With r²SCAN (VASP), we obtain for Sn on Au's site at the coherent twin boundary on (111) in Au (Fm-3m) (relative to its site in the bulk) (remark: not checked against measurements) an E_seg (hexagonal stacking, 0.0 Å from the fault midplane) of -0.047 eV, a site energy at 2.4 Å from the fault center (cubic stacking) of -0.032 eV and a site energy at 4.8 Å from the fault center (cubic stacking) of -0.003 eV.
Calculations on interstitial N at the coherent twin boundary on (111) in Ag (Fm-3m) (relative to its lowest site in the bulk) with r²SCAN (VASP) (remark: not checked against measurements) yield an E_seg (0.0 Å from the fault midplane, coordinated by 3 Ag) of 0.519 eV, an E_seg (1.1 Å from the fault midplane, coordinated by 6 Ag) of -0.103 eV, an E_seg (1.7 Å from the fault midplane, coordinated by 4 Ag) of 0.568 eV, an E_seg (3.6 Å from the fault midplane, coordinated by 6 Ag) of 0.000 eV and an E_seg (5.4 Å from the fault midplane, coordinated by 4 Ag) of 0.605 eV.